Calculated properties

At the transition-state theory on ωB97M-V//r2SCAN+rVV10 level, the reaction [C4H10O2Si]H* + MoO2Cl2 → [C4H10O2Si]MoO2Cl* + HCl at a full inhibitor layer of butyltrihydroxysilane (bound by Si(nBu)(OH)3 + H* → SiC4H11O2* + H2O; 2.8 per nm²) on amorphous SiO2 with 4.1 OH per nm² (1.45 nm² cell, gas at 10 Pa) (remark: not checked against measurements; one patch of a glass that a learned potential made; the slab has a lower form; with estimated vibrations) shows an Arrhenius activation energy referenced to the adsorbed state at 400 °C of 0.82 eV, a base-10 logarithm of the unimolecular rate constant from the adsorbed state in s⁻¹ at 400 °C of 7.1, a log10(k$_{rev}$/s⁻¹) at 400 °C of 11.3 and a lg of the reactive collision probability at the surface at 400 °C of -3.1. According to transition-state theory on r2SCAN+rVV10, the reaction RuCpEt(CO)2 → Ru(C5H5)(CO)2* + Et* (RuCpEt(CO)2 = dicarbonyl(cyclopentadienyl)(ethyl)ruthenium) on clean (111) surface of copper (0.88 nm² cell, gas at 10 Pa) (remark: this method missed its lab check on sticking probabilities; a lower path may exist; the saddle may be that of another motion; with estimated vibrations) has an Arrhenius activation energy referenced to the adsorbed state at 250 °C of 0.92 eV, a log10 of the pre-exponential factor for the reaction from the adsorbed state in s⁻¹ at 250 °C of 11.6, a base-10 logarithm of the unimolecular rate constant from the adsorbed state in s⁻¹ at 250 °C of 2.7, a log10(k$_{rev}$/s⁻¹) at 250 °C of -5.1 and a lg of the reactive collision probability at the surface at 250 °C of -7.0. According to transition-state theory on optB88-vdW//r2SCAN+rVV10, the reaction RuO4 → RuO3* + O* at a full inhibitor layer of CF3COOH (bound by CF3COOH → C2O2F3* + ½ H2; 5.6 per nm²) on bare TiN(100) surface (1.78 nm² cell, gas at 10 Pa) (remark: not checked against measurements; from a constrained structure, not a true saddle; its electronic state is in doubt; other bonds change too; the inhibitors move aside, over an unknown barrier; the top may be a constrained point on the way into the layer; with estimated vibrations) has an Arrhenius activation energy referenced to the adsorbed state at 250 °C of 2.15 eV, a base-10 logarithm of the unimolecular rate constant from the adsorbed state in s⁻¹ at 250 °C of -9.0 and a base-10 logarithm of the per-site forward rate in s⁻¹ at 250 °C, assuming no reverse reaction of -18.3. At the transition-state theory on HSE06-D3(BJ)//r2SCAN+rVV10 level, the reaction N-H* + Ru(EtCp)2 → N-Ru(EtCp)* + EtCpH (Ru(EtCp)2 = bis(ethylcyclopentadienyl)ruthenium) at a full inhibitor layer of acetylacetone (enol) (bound by Hacac + NH2* → C5H7O2* + NH3; 3.4 per nm²), less one molecule per cell, on non-crystalline Si$_{3}$N$_{4}$ with 4.3 surface NH$_{2}$ and 4.3 surface NH per square nanometer (1.16 nm² cell, gas at 10 Pa) (remark: not checked against measurements; its edge-sharing tetrahedra may be unusually reactive; one patch of a glass that a learned potential made; the slab has a lower form; with estimated vibrations) shows an Arrhenius activation energy referenced to the adsorbed state at 250 °C of 3.57 eV, a base-10 logarithm of the unimolecular rate constant from the adsorbed state in s⁻¹ at 250 °C of -21.5, a log10(k$_{rev}$/s⁻¹) at 250 °C of 8.1 and a lg of the reactive collision probability at the surface at 250 °C of -32.6. According to transition-state theory on r2SCAN+rVV10, the reaction O-H* + MoO2Cl2 → O-MoO2Cl* + HCl at a full inhibitor layer of CF3COOH (bound by CF3COOH + OH* → C2O2F3* + H2O; 3.6 per nm²) on a-Al$_{2}$O$_{3}$ with a surface OH coverage of 7.2 per nm² (1.11 nm² cell, gas at 10 Pa) (remark: not checked against measurements; an unconfirmed saddle; one patch of a glass that a learned potential made; the slab has a lower form; with estimated vibrations) has an Arrhenius activation energy referenced to the adsorbed state at 400 °C of 1.47 eV, a log10 of the pre-exponential factor for the reaction from the adsorbed state in s⁻¹ at 400 °C of 13.2, a base-10 logarithm of the unimolecular rate constant from the adsorbed state in s⁻¹ at 400 °C of 2.2 and a lg of the reactive collision probability at the surface at 400 °C of -9.8. According to transition-state theory on HSE06-D3(BJ)//r2SCAN+rVV10, the reaction Hf(NMe2)4 → HfC8H24N4(H)* (in which the surface's O-H bond parts, with what it took from the surface in brackets; Hf(NMe2)4 = tetrakis(dimethylamido)hafnium) at a full inhibitor layer of trimethoxy(phenyl)silane (bound by SiPh(OMe)3 + H* → SiC8H11O2* + CH4O; 2.5 per nm²) on a-HfO$_{2}$ with a surface OH coverage of 6.7 per nm² (1.19 nm² cell, gas at 10 Pa) (remark: not checked against measurements; a surface atom is drawn up, over an unknown barrier; an unconfirmed saddle; one patch of a glass that a learned potential made; with estimated vibrations) has an Arrhenius activation energy referenced to the adsorbed state at 250 °C of 1.78 eV, a base-10 logarithm of the unimolecular rate constant from the adsorbed state in s⁻¹ at 250 °C of -7.2 and a base-10 logarithm of the per-site forward rate in s⁻¹ at 250 °C, assuming no reverse reaction of -17.3. At the transition-state theory on r2SCAN+rVV10 level, the reaction [C6H13S]* + HfCl4 → Cl* + [C6H13S]HfCl3* at a full inhibitor layer of hexanethiol (bound by HexSH → C6H13S* + ½ H2; 5.7 per nm²), less one molecule per cell, on clean (0001) surface of ruthenium (1.57 nm² cell, gas at 10 Pa) (remark: not checked against measurements; from a constrained structure, not a true saddle; the top may be a constrained point on the way into the layer; with estimated vibrations) shows an Arrhenius activation energy referenced to the adsorbed state at 250 °C of 0.90 eV, a log10 of the pre-exponential factor for the reaction from the adsorbed state in s⁻¹ at 250 °C of 12.1, a base-10 logarithm of the unimolecular rate constant from the adsorbed state in s⁻¹ at 250 °C of 3.4, a log10(k$_{rev}$/s⁻¹) at 250 °C of -1.2 and a base-10 logarithm of the per-site forward rate in s⁻¹ at 250 °C, assuming no reverse reaction of -5.0. According to transition-state theory on optB88-vdW//r2SCAN+rVV10, the reaction [C4H10O3P]* + Ru(tmm)(CO)3 → [C4H10O3P]Ru(tmm)(CO)2* + CO (Ru(tmm)(CO)3 = tricarbonyl(trimethylenemethane)ruthenium) at a full inhibitor layer of butylphosphonic acid (bound by BuPO3H2 + OH* → PC4H10O3* + H2O; 3.4 per nm²), less one molecule per cell, on a-TiO$_{2}$ with a surface OH coverage of 4.1 per nm² (1.46 nm² cell, gas at 10 Pa) (remark: not checked against measurements; a lower path may exist; a spectator ligand has slipped on or left its metal; from a constrained structure, not a true saddle; one patch of a glass that a learned potential made; the constraint may raise the top; the reference layer relaxed to a lower form; the true top may be higher; with estimated vibrations) has an Arrhenius activation energy referenced to the adsorbed state at 250 °C of 1.76 eV, a base-10 logarithm of the unimolecular rate constant from the adsorbed state in s⁻¹ at 250 °C of -4.3 and a lg of the reactive collision probability at the surface at 250 °C of -16.1. At the transition-state theory on HSE06-D3(BJ)//r2SCAN+rVV10 level, the reaction [C2H3O2]* + Ru(tmm)(CO)3 → [C2H3O2]Ru(tmm)(CO)2* + CO (Ru(tmm)(CO)3 = tricarbonyl(trimethylenemethane)ruthenium) at a full inhibitor layer of acetic acid (bound by AcOH + OH* → C2H3O2* + H2O; 4.5 per nm²) on hydroxylated monoclinic ZrO2(-111), with 4.5 bridging OH per nm² (1.33 nm² cell, gas at 10 Pa) (remark: not checked against measurements; with estimated vibrations) shows an Arrhenius activation energy referenced to the adsorbed state at 250 °C of 2.18 eV, a base-10 logarithm of the unimolecular rate constant from the adsorbed state in s⁻¹ at 250 °C of -7.9, a log10(k$_{rev}$/s⁻¹) at 250 °C of 9.2, an E$_{a}$ for desorption of the gaseous product (Arrhenius, 250 °C) of 0.37 eV, a lg(k$_{des}$/s⁻¹) for gaseous product desorption, T = 250 °C of 10.7 and a lg of the reactive collision probability at the surface at 250 °C of -18.8. At the transition-state theory on rev-vdW-DF2//r2SCAN+rVV10 level, the reaction Hf(MeCp)2Me(OMe) → Hf(MeCp)2(OMe)* + Me* (Hf(MeCp)2Me(OMe) = methoxo(methyl)bis(methylcyclopentadienyl)hafnium) at a full inhibitor layer of trimethoxy(propyl)silane (bound by Si(nPr)(OMe)3 → SiC5H13O2* + CH2O* + ½ H2; 2.0 per nm²), less one molecule per cell, on clean (110) surface of tungsten (1.48 nm² cell, gas at 10 Pa) (remark: not checked against measurements; from a constrained structure, not a true saddle; the reference layer relaxed to a lower form; with estimated vibrations) shows an Arrhenius activation energy referenced to the adsorbed state at 250 °C of 0.61 eV, a base-10 logarithm of the unimolecular rate constant from the adsorbed state in s⁻¹ at 250 °C of 7.2 and a base-10 logarithm of the per-site forward rate in s⁻¹ at 250 °C, assuming no reverse reaction of 4.1. According to transition-state theory on rev-vdW-DF2//r2SCAN+rVV10, the reaction MoCl5 → MoCl4* + Cl* at a full inhibitor layer of (dimethylamino)trimethylsilane (bound by SiMe3(NMe2) + H* → SiC3H9* + C2H7N; 3.9 per nm²), less one molecule per cell, on a-Ta$_{2}$O$_{5}$ with a surface OH coverage of 4.7 per nm² (1.27 nm² cell, gas at 10 Pa) (remark: not checked against measurements; a higher saddle may lie on the way; an unconfirmed saddle; one patch of a glass that a learned potential made; the slab has a lower form; with estimated vibrations) has an Arrhenius activation energy referenced to the adsorbed state at 400 °C of 0.81 eV, a base-10 logarithm of the unimolecular rate constant from the adsorbed state in s⁻¹ at 400 °C of 6.8 and a base-10 logarithm of the per-site forward rate in s⁻¹ at 400 °C, assuming no reverse reaction of -3.5.